Computed values

| Compound | Space group | Functional | Result |
|---|---|---|---|
| PdCoK2F6 | R32 | r²SCAN linear response | spin-wave bandwidth (linear response) 362 meV; Weiss temperature from linear-response exchange parameters -452 K; spin-wave velocity vsw from linear-response theory 39.1 km s⁻¹; T_N^MFA (linear response) 919 K |
| Mn2CsSb2 | I4/mmm | PBEsol | largest local moment 3.13 μ_B; spontaneous magnetization 0.00 T; magnitude of the spin polarization at the Fermi level 0.0 %; lowest energy among non-FM spin configurations, referenced to FM -154 meV per magnetic atom |
| Mn2KP2 | I4/mmm | r²SCAN | modulus of rigidity (G) 26 GPa; E 60 GPa |
| CaLi2 | P4/mmm | r²SCAN | theoretical density 1.03 g/cm³; E_hull (compound itself excluded from the hull) 77 meV atom⁻¹; E_coh 1.69 eV atom⁻¹; density of states at the Fermi level 0.66 per eV per atom |